Relaxed structures from a DFT study of Mn at the (20-21)[1-210] symmetric tilt grain boundary in hcp Ru

They can include metastable forms and reference structures, such as a clean host or a free molecule. Learned potentials proposed many of the starting structures, and made any amorphous part.

A bicrystal and its third vector (MnRu131, net moment 3.2 μB), relaxed in r2SCAN:
132
Lattice="8.1123 0 0 -4.0562 8.8405 -0.001 -0.0001 -0.0029 25.0816" pbc="T T T"
Ru 1.351 1.645 0
Ru 4.055 1.643 0
Ru 6.759 1.645 0
Ru -1.354 8.217 0
Ru 1.351 8.217 0
Ru 4.055 8.217 0
Ru -1.353 4.108 1.175
Ru 1.35 4.108 1.175
Ru 4.055 4.107 1.175
Ru -2.707 6.348 1.33
Ru -0.002 6.348 1.33
Ru 2.704 6.348 1.33
Ru 1.35 0 2.203
Ru 6.759 0 2.203
Ru -0.002 8.839 2.202
Ru -0.001 2.245 2.371
Ru 2.703 2.245 2.369
Ru 5.407 2.245 2.369
Ru -0.001 4.712 3.387
Ru 2.702 4.711 3.388
Ru 5.408 4.711 3.388
Ru -1.354 6.993 3.519
Ru 1.351 6.993 3.519
Ru 4.055 6.992 3.521
Ru -0.001 0.61 4.483
Ru 2.702 0.61 4.482
Ru 5.407 0.61 4.482
Ru 1.351 2.86 4.663
Ru 4.055 2.861 4.662
Ru 6.758 2.86 4.663
Ru -1.355 5.348 5.613
Ru 1.352 5.348 5.613
Ru 4.055 5.346 5.613
Ru -2.706 7.607 5.808
Ru -0.001 7.609 5.807
Ru 2.704 7.607 5.808
Ru 1.351 1.226 6.728
Ru 4.055 1.226 6.729
Ru 6.759 1.226 6.728
Ru -0.002 3.485 6.922
Ru 2.703 3.489 6.922
Ru 5.407 3.489 6.922
Ru -2.701 5.978 7.879
Ru -0.002 5.971 7.877
Ru 2.698 5.978 7.879
Ru -1.353 8.228 8.053
Ru 1.35 8.228 8.053
Ru 4.055 8.225 8.054
Ru -0.002 1.83 9.021
Ru 2.704 1.847 9.014
Ru 5.405 1.847 9.014
Ru -1.354 4.109 9.147
Ru 1.351 4.109 9.147
Ru 4.055 4.118 9.156
Ru -1.361 6.583 10.141
Ru 1.357 6.583 10.142
Ru 4.055 6.586 10.17
Ru 4.055 -0.001 10.334
Ru -2.699 8.829 10.34
Ru 2.696 8.829 10.34
Ru 1.353 2.483 11.207
Ru 4.055 2.479 11.212
Ru 6.756 2.483 11.207
Ru -0.002 4.711 11.385
Ru 2.699 4.729 11.361
Ru 5.411 4.729 11.361
Ru -0.002 0.618 12.541
Ru 2.677 0.638 12.541
Ru 5.432 0.637 12.541
Ru -2.713 7.188 12.541
Mn -0.002 7.153 12.541
Ru 2.71 7.188 12.541
Ru -0.002 4.705 13.694
Ru 2.698 4.725 13.718
Ru 5.41 4.725 13.718
Ru 1.353 2.479 13.877
Ru 4.054 2.475 13.872
Ru 6.756 2.479 13.877
Ru -2.699 8.825 14.742
Ru -0.002 8.836 14.748
Ru 2.696 8.825 14.742
Ru -1.361 6.578 14.939
Ru 1.357 6.578 14.939
Ru 4.054 6.581 14.911
Ru -1.355 4.105 15.935
Ru 1.351 4.106 15.935
Ru 4.054 4.115 15.925
Ru -0.002 1.826 16.062
Ru 2.704 1.843 16.068
Ru 5.405 1.843 16.068
Ru -1.354 8.224 17.028
Ru 1.35 8.224 17.028
Ru 4.054 8.221 17.028
Ru -2.701 5.974 17.203
Ru -0.002 5.967 17.205
Ru 2.697 5.974 17.202
Ru -0.002 3.481 18.16
Ru 2.702 3.485 18.16
Ru 5.406 3.485 18.16
Ru 1.35 1.222 18.354
Ru 4.054 1.222 18.353
Ru 6.758 1.222 18.354
Ru -2.707 7.603 19.274
Ru -0.002 7.605 19.274
Ru 2.703 7.603 19.274
Ru -1.355 5.343 19.469
Ru 1.351 5.343 19.469
Ru 4.054 5.341 19.468
Ru 1.351 2.856 20.419
Ru 4.054 2.857 20.419
Ru 6.758 2.856 20.419
Ru -0.002 0.606 20.599
Ru 2.702 0.606 20.6
Ru 5.407 0.606 20.6
Ru -1.354 6.988 21.562
Ru 1.35 6.988 21.562
Ru 4.054 6.988 21.56
Ru -0.002 4.707 21.695
Ru 2.701 4.707 21.694
Ru 5.407 4.707 21.694
Ru -0.002 2.241 22.711
Ru 2.702 2.241 22.713
Ru 5.406 2.241 22.713
Ru -2.706 8.836 22.877
Ru -0.002 8.835 22.878
Ru 2.703 8.836 22.877
Ru -2.707 6.343 23.75
Ru -0.002 6.344 23.751
Ru 2.703 6.343 23.75
Ru -1.354 4.104 23.907
Ru 1.35 4.104 23.907
Ru 4.054 4.104 23.908

A bicrystal and its third vector (MnRu43, net moment 2.8 μB), relaxed in r2SCAN:
44
Lattice="2.7041 0 0.0001 -1.352 8.8405 -0.0002 0.0005 -0.0005 25.1023" pbc="T T T"
Ru 1.352 1.644 0
Ru 1.352 8.219 0
Ru 1.352 4.11 1.175
Ru 0 6.351 1.33
Ru 1.352 0.002 2.205
Ru 0 2.247 2.37
Ru 0 4.716 3.391
Ru 1.352 6.995 3.519
Ru 0 0.613 4.485
Ru 1.352 2.863 4.657
Ru 1.352 5.352 5.612
Ru 0 7.61 5.808
Ru 1.352 1.234 6.729
Ru 0 3.495 6.922
Ru 0 5.982 7.889
Ru 1.352 8.237 8.047
Ru 0 1.844 9.02
Ru 1.352 4.103 9.147
Ru 1.352 6.58 10.13
Ru 1.352 0.001 10.339
Ru 1.352 2.481 11.214
Ru 0 4.725 11.395
Ru 0 0.65 12.551
Mn 0.001 7.183 12.551
Ru 0 4.724 13.707
Ru 1.352 2.481 13.889
Ru 1.352 0 14.764
Ru 1.352 6.579 14.973
Ru 1.352 4.102 15.956
Ru 0 1.843 16.083
Ru 1.352 8.236 17.056
Ru 0 5.981 17.213
Ru 0 3.494 18.181
Ru 1.352 1.233 18.374
Ru 0 7.609 19.295
Ru 1.352 5.351 19.491
Ru 1.352 2.862 20.445
Ru 0 0.612 20.617
Ru 1.352 6.994 21.585
Ru 0 4.715 21.711
Ru 0 2.247 22.733
Ru 1.353 0 22.898
Ru 0 6.349 23.772
Ru 1.352 4.11 23.929
